DFT results

## the gas-phase reaction Co(EtCp)2 + H2O → Co(EtCp)(OH) + EtCpH
ωB97M-V//PBE0-D3(BJ) results
remark: not checked against measurements; a ground state's spin is unsure
reaction enthalpy change, ΔH_rxn (298 K): 96.5 kJ mol⁻¹
Gibbs free energy of reaction at 298 K and 1 bar: 74 kJ mol⁻¹
Gibbs free energy of reaction at 500 K and 1 bar: 59 kJ mol⁻¹
Gibbs free energy of reaction at 700 K and 1 bar: 45 kJ mol⁻¹

## gas-phase reaction PH3 → PH2 + H
PBE0-D3(BJ) results
molar enthalpy of reaction at 298 K: 332.5 kJ mol⁻¹
entropy change on reaction at a temperature of 298 K and a pressure of 1 bar: 117 J/(mol K)

## gas-phase reaction Zr(iBu)(OMe)3 → ZrH(OMe)3 + Me2C=CH2
ωB97M-V//PBE0-D3(BJ) results
remark: not checked against measurements
reaction enthalpy change, ΔH_rxn (298 K): 98.1 kJ mol⁻¹
Gibbs free energy of reaction at 298 K and 1 bar: 51 kJ mol⁻¹
Gibbs free energy of reaction at 500 K and 1 bar: 16 kJ mol⁻¹
Gibbs free energy of reaction at 700 K and 1 bar: -19 kJ mol⁻¹

## gas-phase abstraction Al(CH3CH(CH3)O)(CH3)2 + OH → Al(CH3CH(CH2)O)(CH3)2 + H2O
PW6B95-D3(BJ)//ωB97X-D3(BJ) results
enthalpy change from reactants to products at 298 K: -61.1 kJ mol⁻¹

## homogeneous gas-phase silylation step AlH(CH3)2 + SiHCl3 → AlH(SiCl3)(CH3) + CH4
r2SCAN-D4//ωB97X-D3(BJ) results
remark: not checked against measurements
enthalpy change from reactants to products at 298 K: -12.9 kJ mol⁻¹

## gas-phase abstraction Ru(cymene)(chd) + OH → Ru(cyclo[C(CH(CH3)2)CHCHC(CH2)CHCH])(chd) + H2O, chd: 1,3-cyclohexadiene, cymene: p-cymene
r2SCAN-D4//ωB97X-D3(BJ) results
remark: the same calculation in ωB97M-V missed its lab check on transition metals' reaction enthalpies
enthalpy change from reactants to products at 298 K: -120.0 kJ mol⁻¹

## gas-phase reaction Ga(OiPr) → Ga(OH) + propene
r2SCAN-D4//PBE0-D3(BJ) results
remark: not checked against measurements
reaction enthalpy change, ΔH_rxn (298 K): 63.6 kJ mol⁻¹

## the gas-phase reaction ZrCp2Cl2 + NH3 → ZrCpCl2(NH2) + CpH
r2SCAN-D4//PBE0-D3(BJ) results
remark: not checked against measurements
reaction enthalpy change, ΔH_rxn (298 K): 76.9 kJ mol⁻¹

## the gas-phase protolysis RhCl(PF3)2 + N2H4 → Rh(NH2NH)(PF3)2 + HCl
r2SCAN-D4//ωB97X-D3(BJ) results
remark: the same calculation in ωB97M-V missed its lab check on transition metals' reaction enthalpies
enthalpy change from reactants to products at 298 K: -16.5 kJ mol⁻¹

## gas-phase reaction ZrI4 → ZrI3 + I
PBE0-D3(BJ) results
remark: not checked against measurements
molar enthalpy of reaction at 298 K: 327.2 kJ mol⁻¹
entropy change on reaction at a temperature of 298 K and a pressure of 1 bar: 150 J/(mol K)

## the gas-phase ligand exchange GeCl4 + SiH2I2 → GeCl3I + SiH2ClI
CCSD(T)//ωB97X-D3(BJ) results
remark: not checked against measurements
enthalpy change from reactants to products at 298 K: -20.9 kJ mol⁻¹

## gas-phase reaction Si3H8 + HF → SiH2(SiH3)F + SiH4
ωB97M-V//PBE0-D3(BJ) results
remark: not checked against measurements
reaction enthalpy change, ΔH_rxn (298 K): -115.9 kJ mol⁻¹
Gibbs free energy of reaction at 298 K and 1 bar: -116 kJ mol⁻¹
Gibbs free energy of reaction at 500 K and 1 bar: -115 kJ mol⁻¹
Gibbs free energy of reaction at 700 K and 1 bar: -115 kJ mol⁻¹

## gas-phase reaction CH3C(O)OH + Si(OH)3(Si(OH)3) → SiH(OH)3 + Si(OH)3(OC(O)(CH3)), second reactant: a molecular model of an oxygen vacancy, which is an Si-Si bond; surface modeled: silica
PBE0-D3(BJ)//ωB97X-D3(BJ) results
remark: not checked against measurements
enthalpy change from reactants to products at 298 K: -118.5 kJ mol⁻¹

## the gas-phase reaction AlH2(MeCp) → AlH + cyclo[C(CH3)CHCH2CHCH]
CCSD(T)//PBE0-D3(BJ) results
remark: not checked against measurements
molar enthalpy of reaction at 298 K: 191.7 kJ mol⁻¹

## gas-phase reaction Sr(NEtMe)2 → Sr(NHMe)(NEtMe) + C2H4
ωB97M-V//PBE0-D3(BJ) results
remark: not checked against measurements
reaction enthalpy change, ΔH_rxn (298 K): 87.5 kJ mol⁻¹
Gibbs free energy of reaction at 298 K and 1 bar: 35 kJ mol⁻¹
Gibbs free energy of reaction at 500 K and 1 bar: -1 kJ mol⁻¹
Gibbs free energy of reaction at 700 K and 1 bar: -37 kJ mol⁻¹

## gas-phase reaction Mo(NEtMe)6 → MoH(NEtMe)5 + MeN=CHMe
ωB97M(2)//PBE0-D3(BJ) results
remark: not checked against measurements
reaction enthalpy change, ΔH_rxn (298 K): 127.9 kJ mol⁻¹

## gas-phase reaction B(NEtMe)3 + NH3 → B(NH2)(NEtMe)2 + HNEtMe
ωB97M-V//PBE0-D3(BJ) results
remark: not checked against measurements
reaction enthalpy change, ΔH_rxn (298 K): 0.2 kJ mol⁻¹
Gibbs free energy of reaction at 298 K and 1 bar: -14 kJ mol⁻¹
Gibbs free energy of reaction at 500 K and 1 bar: -25 kJ mol⁻¹
Gibbs free energy of reaction at 700 K and 1 bar: -36 kJ mol⁻¹

## metathesis reaction InF3 + Al(C2H5)3 → In(C2H5)F2 + Al(C2H5)2F in the gas phase
r2SCAN-D4//ωB97X-D3(BJ) results
remark: not checked against measurements
enthalpy change from reactants to products at 298 K: -171.7 kJ mol⁻¹

## metathesis reaction MoF6 + BCl3 → MoClF5 + BCl2F in the gas phase
ωB97M-V//ωB97X-D3(BJ) results
remark: not checked against measurements
enthalpy change from reactants to products at 298 K: -27.0 kJ mol⁻¹
ΔG_rxn (100 °C, 1 bar): -35.5 kJ mol⁻¹
ΔG_rxn (200 °C, 1 bar): -37.7 kJ mol⁻¹
ΔG_rxn (300 °C, 1 bar): -39.9 kJ mol⁻¹
ΔG_rxn (400 °C, 1 bar): -42.0 kJ mol⁻¹

## the gas-phase protolysis TaCl5 + CH3OH → Ta(CH3O)Cl4 + HCl
ωB97M-V//ωB97X-D3(BJ) results
remark: this method missed its lab check on transition metals' reaction enthalpies
enthalpy change from reactants to products at 298 K: -38.7 kJ mol⁻¹
ΔG_rxn (100 °C, 1 bar): -37.0 kJ mol⁻¹
ΔG_rxn (200 °C, 1 bar): -36.2 kJ mol⁻¹
ΔG_rxn (300 °C, 1 bar): -35.3 kJ mol⁻¹
ΔG_rxn (400 °C, 1 bar): -34.5 kJ mol⁻¹

## gas-phase reaction cod → cyclo[CH2CH2CHCHCH2CHCHCH] + H, cod: 1,5-cyclooctadiene
r2SCAN+rVV10//PBE0-D3(BJ) results
remark: not checked against measurements
molar enthalpy of reaction at 298 K: 327.1 kJ mol⁻¹

## the gas-phase protolysis Rh(C2H4)2Cp + HCl → Rh(C2H4)2Cl + CpH
PBE0-D3(BJ)//ωB97X-D3(BJ) results
remark: the same calculation in ωB97M-V missed its lab check on transition metals' reaction enthalpies
enthalpy change from reactants to products at 298 K: 87.2 kJ mol⁻¹

## gas-phase reaction CH3NHCH2CH2N(CH3)CH3 → CH3N(CH3)CHCH2 + CH3NH2
ωB97M-V//PBE0-D3(BJ) results
remark: not checked against measurements
molar enthalpy of reaction at 298 K: 41.3 kJ mol⁻¹

## formation of CH3N(CH3)SiH2SiHF2 from SiH3N(CH3)2 and SiF2 via gas-phase insertion
ωB97M-V//ωB97X-D3(BJ) results
enthalpy change from reactants to products at 298 K: -102.6 kJ mol⁻¹
ΔG_rxn (100 °C, 1 bar): -39.4 kJ mol⁻¹
ΔG_rxn (200 °C, 1 bar): -21.6 kJ mol⁻¹
ΔG_rxn (300 °C, 1 bar): -3.8 kJ mol⁻¹
ΔG_rxn (400 °C, 1 bar): 13.9 kJ mol⁻¹

## the gas-phase reaction Ga(NEt2)3 → Ga(NHEt)(NEt2)2 + C2H4
ωB97M(2)//PBE0-D3(BJ) results
remark: not checked against measurements
reaction enthalpy change, ΔH_rxn (298 K): 77.2 kJ mol⁻¹

## metathesis reaction GeH4 + Al(CH3)3 → GeH3CH3 + AlH(CH3)2 in the gas phase
ωB97M-V//ωB97X-D3(BJ) results
remark: not checked against measurements
enthalpy change from reactants to products at 298 K: 17.0 kJ mol⁻¹
ΔG_rxn (100 °C, 1 bar): 10.8 kJ mol⁻¹
ΔG_rxn (200 °C, 1 bar): 8.7 kJ mol⁻¹
ΔG_rxn (300 °C, 1 bar): 6.6 kJ mol⁻¹
ΔG_rxn (400 °C, 1 bar): 4.4 kJ mol⁻¹

## gas-phase reaction ZnCl(OtBu) → ZnCl(OH) + Me2C=CH2
ωB97M-V//PBE0-D3(BJ) results
remark: not checked against measurements
reaction enthalpy change, ΔH_rxn (298 K): 58.5 kJ mol⁻¹
Gibbs free energy of reaction at 298 K and 1 bar: 7 kJ mol⁻¹
Gibbs free energy of reaction at 500 K and 1 bar: -30 kJ mol⁻¹
Gibbs free energy of reaction at 700 K and 1 bar: -66 kJ mol⁻¹

## gas-phase reaction Rh(hfac)(CO)2 + H2 → RhH(CO)2 + Hhfac, hfac: hexafluoroacetylacetonato
CCSD(T)//PBE0-D3(BJ) results
remark: not checked against measurements
reaction enthalpy change, ΔH_rxn (298 K): 169.2 kJ mol⁻¹

## the gas-phase reaction Ru(EtCp)2 → Ru(cyclo[C(CH2)CHCHCHCH])(EtCp) + CH3
r2SCAN+rVV10//PBE0-D3(BJ) results
remark: not checked against measurements
molar enthalpy of reaction at 298 K: 299.2 kJ mol⁻¹

## the gas-phase protolysis Rh(cod)Cp + HCl → Rh(cod)Cl + CpH, cod: 1,5-cyclooctadiene
PBE0-D3(BJ)//ωB97X-D3(BJ) results
remark: the same calculation in ωB97M-V missed its lab check on transition metals' reaction enthalpies
enthalpy change from reactants to products at 298 K: 74.4 kJ mol⁻¹

## gas-phase protolysis MoOCl4 + CH3CH(CH3)OH → MoO(CH3CH(CH3)O)Cl3 + HCl
r2SCAN-D4//ωB97X-D3(BJ) results
remark: the same calculation in ωB97M-V missed its lab check on transition metals' reaction enthalpies
enthalpy change from reactants to products at 298 K: -41.7 kJ mol⁻¹

## gas-phase reaction Sb(iPr)3 → SbH(iPr)2 + propene
ωB97M(2)//PBE0-D3(BJ) results
remark: not checked against measurements
reaction enthalpy change, ΔH_rxn (298 K): 94.8 kJ mol⁻¹